Task: estimate the PBE result for ScInN2 (#166) (+2% (10-10) biaxial strain).
Answer: a 3.274 Å, c-axis lattice parameter 16.08 Å, theoretical density 6.171 g/cm^3, average nearest-neighbor distance 2.271 Å, shortest bond length from Sc to its first coordination sphere 2.254 Å and longest center-to-vertex distance in the Sc coordination polyhedron 2.305 Å

Q: What does PBEsol give for CoNi3Ge2Si2 (Pm) (+2.4% biaxial strain in the (001) plane)?
A: The a is 5.414 Å, the length of lattice vector b is 3.338 Å, the c-axis lattice parameter is 5.595 Å, the theoretical density is 7.167 g/cm^3, the average nearest-neighbor distance is 2.304 Å and the shortest bond length from Ge to its first coordination sphere is 2.328 Å.

Q: What does PBE+D3(BJ) give for MgSnO2 (#99)?
A: The a is 3.855 Å, the c-axis lattice parameter is 4.589 Å, the theoretical density is 4.263 g/cm^3 and the average nearest-neighbor distance is 2.054 Å.

Q: What does PBEsol give for Li4CaMgSi2 (#160) (+1% (0001) biaxial strain)?
A: The a is 4.534 Å, the c-axis lattice parameter is 24.24 Å, the theoretical density is 1.712 g/cm^3, the average nearest-neighbor distance is 2.697 Å, the shortest bond length from Ca to its first coordination sphere is 2.842 Å and the longest center-to-vertex distance in the Ca coordination polyhedron is 3.325 Å.

Q: What does PBEsol give for Pb4SnTe5 (C2/m) (+0.5% biaxial strain in the (100) plane)?
A: The a is 14.98 Å, the length of lattice vector b is 4.556 Å, the c-axis lattice parameter is 11.16 Å, the theoretical density is 7.944 g/cm^3, the average nearest-neighbor distance is 3.190 Å and the shortest bond length from Sn to its first coordination sphere is 3.162 Å.

Q: What does PBE give for MgCdZn2Se4 (#6)?
A: The a is 6.878 Å, the length of lattice vector b is 4.177 Å, the c-axis lattice parameter is 7.221 Å, the theoretical density is 4.670 g/cm^3, the average nearest-neighbor distance is 2.524 Å and the lattice parameter β (conventional cell) is 90.03 °.

Q: What does PBE give for CaCdSn2 (#123) (+1.2% (001) biaxial strain)?
A: The a is 4.847 Å, the c-axis lattice parameter is 4.526 Å, the theoretical density is 6.088 g/cm^3, the average nearest-neighbor distance is 3.316 Å, the shortest bond length from Ca to its first coordination sphere is 3.316 Å and the longest center-to-vertex distance in the Ca coordination polyhedron is 3.427 Å.

Q: What does PBE give for HZO (#7) (ε_[010] = -2%, uniaxial)?
A: The a is 5.135 Å, the length of lattice vector b is 4.974 Å, the c-axis lattice parameter is 5.333 Å, the theoretical density is 8.136 g/cm^3, the average nearest-neighbor distance is 2.064 Å and the shortest bond length from Zr to its first coordination sphere is 2.021 Å.

Task: estimate the PBE result for SnGe2N4 (#160).
Answer: a 6.068 Å, c-axis lattice parameter 15.04 Å, theoretical density 6.649 g/cm^3, average nearest-neighbor distance 2.003 Å, shortest bond length from N to its first coordination sphere 1.945 Å and longest center-to-vertex distance in the N coordination polyhedron 2.157 Å

Task: estimate the PBEsol result for Y3Si6N11 (P4bm) (+1% biaxial strain in the (001) plane).
Answer: a 9.988 Å, c-axis lattice parameter 4.830 Å, theoretical density 4.062 g/cm^3, average nearest-neighbor distance 1.818 Å, shortest bond length from Si to its first coordination sphere 1.687 Å and longest center-to-vertex distance in the Si coordination polyhedron 1.758 Å

Task: estimate the PBE+U result for FeCoCr4O8 (#44).
Answer: a 6.052 Å, length of lattice vector b 6.055 Å and c-axis lattice parameter 8.391 Å

Task: estimate the PBE+U result for BaCd2Cr6O12 (P-6).
Answer: a 9.450 Å and c-axis lattice parameter 3.067 Å

Q: What does PBEsol give for Ga2Al2Sb3P (#156) (+3% (0001) biaxial strain)?
A: The a is 4.332 Å, the c-axis lattice parameter is 13.69 Å, the theoretical density is 4.401 g/cm^3, the average nearest-neighbor distance is 2.578 Å, the shortest bond length from Al to its first coordination sphere is 2.567 Å and the longest center-to-vertex distance in the Al coordination polyhedron is 2.688 Å.

Task: estimate the PBE result for TiWO5 (#31).
Answer: a 3.802 Å, length of lattice vector b 3.939 Å, c-axis lattice parameter 12.66 Å, theoretical density 5.462 g/cm^3, average nearest-neighbor distance 1.807 Å and shortest bond length from O to its first coordination sphere 1.687 Å

Q: What does PBE+U give for Ag4Mn3NiO8 (C2/m)?
A: The a is 10.67 Å, the length of lattice vector b is 6.013 Å, the c-axis lattice parameter is 6.439 Å and the lattice parameter β (conventional cell) is 113.3 °.

Task: estimate the PBE result for AgCu4As3S4 (#6) (-0.75% (001) biaxial strain).
Answer: a 5.432 Å, length of lattice vector b 3.854 Å, c-axis lattice parameter 11.55 Å, theoretical density 4.930 g/cm^3, average nearest-neighbor distance 2.282 Å and shortest bond length from Ag to its first coordination sphere 2.443 Å